DFT results

Calculations on zinc-blende AlAs in F-43m with RPBE yield a maximum phonon frequency at Γ (simulation cell) of 370.8 cm⁻¹.
Calculations on rock-salt ZnO in Fm-3m with vdW-DF-cx yield a maximum phonon frequency at Γ (simulation cell) of 458.2 cm⁻¹.
With DFT (PBE), we obtain for a nanosheet of ordered GaSe0.5S0.5 a maximum phonon frequency at Γ (simulation cell) of 332.3 cm⁻¹.
Calculations on ordered PbSnSTe0.75Se0.25 in I4/mmm with PET-OMAD-S (machine-learned potential) yield a maximum phonon frequency at Γ (simulation cell) of 197.0 cm⁻¹.
Calculations on Ge1 Pb1 Se2 in P21/m with r²SCAN+rVV10 yield a maximum phonon frequency at Γ (simulation cell) of 172.8 cm⁻¹.
Calculations on ordered CdTe0.25S0.75 in P-43m with PET-OMAD-S+D3(BJ) (machine-learned potential) yield a maximum phonon frequency at Γ (simulation cell) of 282.2 cm⁻¹ and a mixing enthalpy with respect to F-43m CdS and F-43m CdTe of 26.31 meV per atom.
Calculations on O3 Pb1 Ti1 in Amm2 with DFT (PBE) yield a maximum phonon frequency at Γ (simulation cell) of 775.8 cm⁻¹.
With DFT (PBE), we obtain for Cd4SeS3 in P-43m a maximum phonon frequency at Γ (simulation cell) of 260.9 cm⁻¹ and a mixing enthalpy with respect to F-43m CdSe and F-43m CdS of 4.708 meV per atom.
With MACE-MPA-0 (machine-learned potential), we obtain for ordered Mg0.5Zn4.5SnO6 in P31m a maximum phonon frequency at Γ (simulation cell) of 518.1 cm⁻¹.
With DFT (PBE), we obtain for ZrTiSi2O8 in P3 a maximum phonon frequency at Γ (simulation cell) of 1140 cm⁻¹ and a mixing enthalpy with respect to P321 ZrSiO4 and P321 TiSiO4 of -4.430 meV per atom.
Calculations on ordered Ta0.5Nb0.5P in Pc with DFT (PBEsol) yield a maximum phonon frequency at Γ (simulation cell) of 413.9 cm⁻¹ and a mixing enthalpy with respect to I41md NbP and I41md TaP of -1.394 meV per atom.
With PET-MAD-S 1.6+D3(BJ) (machine-learned potential), we obtain for TiSn3Si4S16 in I-4m2 a maximum phonon frequency at Γ (simulation cell) of 590.4 cm⁻¹.
Calculations on ordered Pb2SnSe0.5S0.5Te2 in Cm with PET-OMat-S (machine-learned potential) yield a maximum phonon frequency at Γ (simulation cell) of 160.7 cm⁻¹.
With SevenNet-l3i5 (machine-learned potential), we obtain for Sr5CaNb2O8 in I4/mmm a maximum phonon frequency at Γ (simulation cell) of 447.3 cm⁻¹.
With MACE-MPA-0 (machine-learned potential), we obtain for Hf2MoWO10 in Cm a maximum phonon frequency at Γ (simulation cell) of 912.3 cm⁻¹ and a mixing enthalpy with respect to Pm HfWO5 and Pm HfMoO5 of 2.381 meV per atom.
With PW91, we obtain for ordered Si0.375Ge0.625 in P-43m a maximum phonon frequency at Γ (simulation cell) of 392.9 cm⁻¹ and a ΔE_mix vs. Fd-3m Ge and Fd-3m Si of 27.03 meV per atom.
Calculations on ordered Na0.25Li0.75Cl in Pm-3m with PET-MAD-S 1.6+D3(BJ) (machine-learned potential) yield a maximum phonon frequency at Γ (simulation cell) of 292.4 cm⁻¹.
With DFT (PBE), we obtain for BaReH9 in P63/mmc a maximum phonon frequency at Γ (simulation cell) of 2077 cm⁻¹.
With DFT (PBE), we obtain for ordered CdTe0.5Se0.5 in P-4m2 a maximum phonon frequency at Γ (simulation cell) of 159.4 cm⁻¹ and a mixing enthalpy with respect to F-43m CdSe and F-43m CdTe of 13.93 meV per atom.
With DFT (PBEsol), we obtain for ScAl3N4 in Pm-3m a maximum phonon frequency at Γ (simulation cell) of 701.5 cm⁻¹ and a mixing enthalpy with respect to Fm-3m ScN and Fm-3m AlN of 159.7 meV per atom.
Calculations on GeF2 in P41212 with DFT (PBE) yield a maximum phonon frequency at Γ (simulation cell) of 508.2 cm⁻¹.
Calculations on ordered PbZr0.5Ti0.5O3 in Pmm2 with SevenNet-0 (machine-learned potential) yield a maximum phonon frequency at Γ (simulation cell) of 714.1 cm⁻¹.
Calculations on Pt3ZnSO5 in Pm with SevenNet-0 (machine-learned potential) yield a maximum phonon frequency at Γ (simulation cell) of 738.0 cm⁻¹ and a mixing enthalpy with respect to Cmmm Pt3ZnO6 and Cmmm Pt3ZnS6 of 97.95 meV per atom.
Calculations on O2 Ti1 in I-42d with DFT (PBEsol) yield a maximum phonon frequency at Γ (simulation cell) of 997.4 cm⁻¹.
With PET-OMat-S (machine-learned potential), we obtain for RuSe2 in Pa-3 a maximum phonon frequency at Γ (simulation cell) of 266.9 cm⁻¹.
Calculations on ordered Al0.5In0.5P0.25As0.75 in Pm with DFT (PBEsol) yield a maximum phonon frequency at Γ (simulation cell) of 388.1 cm⁻¹ and a mixing enthalpy with respect to Pm In4PAs3 and Pm Al4PAs3 of 8.553 meV per atom.
Calculations on MgZn3O4 in Pm-3m with DFT (PBEsol) yield a maximum phonon frequency at Γ (simulation cell) of 471.8 cm⁻¹ and a mixing enthalpy with respect to Fm-3m ZnO and Fm-3m MgO of -6.603 meV per atom.
With PET-MAD-S 1.6 (machine-learned potential), we obtain for Hf3 N8 Si3 in Imm2 a maximum phonon frequency at Γ (simulation cell) of 998.9 cm⁻¹.
With PET-OMAD-S (machine-learned potential), we obtain for Cs1 Na1 Se1 in F-43m a maximum phonon frequency at Γ (simulation cell) of 112.4 cm⁻¹.
Calculations on AlIn2GaAs4 in P-42m with r2SCAN meta-GGA yield a maximum phonon frequency at Γ (simulation cell) of 338.9 cm⁻¹ and a mixing enthalpy with respect to P-43m In3GaAs4 and P-43m Al3GaAs4 of 8.469 meV per atom.
Calculations on Ba1 Hf4 O12 Pb1 Sr2 in I4/mmm with MACE-MPA-0 (machine-learned potential) yield a maximum phonon frequency at Γ (simulation cell) of 798.4 cm⁻¹.
Calculations on Ba1 H3 N1 O6 Sr1 in P-6 with PW91 yield a maximum phonon frequency at Γ (simulation cell) of 3565 cm⁻¹.